Computed values

With PBEsol, we obtain for SnHgS$_{2}$ [#160] a formation energy of -0.24 eV/atom.
With optB88-vdW, we obtain for Hf$_{2}$AuCu [#123] (remark: doubtful: it includes the strain energy of another functional's geometry) a formation energy of -0.27 eV/atom.
With HSE06, we obtain for ZrSc$_{3}$Mo$_{6}$Cr$_{2}$ [#160] a formation energy of 0.24 eV/atom.
With LAK, we obtain for Pb$_{4}$ZnS$_{3}$Se$_{2}$ [#160] (remark: doubtful: it includes the strain energy of another functional's geometry) a formation energy of -0.68 eV/atom.
With revTPSS, we obtain for YSc$_{2}$InN$_{4}$ [#25] (remark: doubtful: it includes the strain energy of another functional's geometry) a formation energy of -1.36 eV/atom.
Calculations on Al$_{2}$GaB$_{2}$P$_{5}$ [#8] with LDA yield a formation energy of -0.35 eV/atom.
Calculations on Ba$_{2}$Cd$_{2}$O$_{2}$SeTe [#156] with optB88-vdW (remark: doubtful: it includes the strain energy of another functional's geometry) yield a formation energy of -1.76 eV/atom.
Calculations on HfSn$_{3}$S$_{5}$Se$_{3}$ [#160] with PBEsol yield a formation energy of -0.62 eV/atom.
With AM05, we obtain for TiVSn$_{2}$O$_{8}$ [#71] (remark: doubtful: it includes the strain energy of another functional's geometry) a formation energy of -2.18 eV/atom.
As measured, ZnTe (F-43m) has a formation enthalpy of -28.1 kcal/mol, or -0.609 eV/atom (298 K). Calculations on ZnTe (zinc telluride) with LDA yield a formation energy of -0.40 eV/atom.
Calculations on ScBr2I [C2/m] with rVV10 (remark: doubtful: it relaxed to a cell whose proportions differ from the given one's by over 8%) yield a formation energy of -1.56 eV/atom.
With r2SCAN, we obtain for ZrHfAg [#129] a formation energy of -0.03 eV/atom.